Computed values

alpha-trisilicon tetranitride, point defect K_Si, on the 6c site with 4 N neighbours at a mean 1.74 Å by hybrid DFT (HSE06) (remark: this charge state isn't settled) => closest potassium–nitrogen distance, charge state -3 2.47 Å, potassium displacement from the lattice site in the -3 charge state 2.36 Å
wurtzite gallium mononitride (P6₃mc), point defect Kᵢ by DFT (r2SCAN) => closest potassium–nitrogen distance, charge state +1 2.24 Å